Calculated properties

Compound & Symmetry & Method & Enthalpy of formation [eV atom⁻¹] \\
\hline
Ca₂LaS₃ & P3̄m1 & GGA-PBEsol & -2.20 \\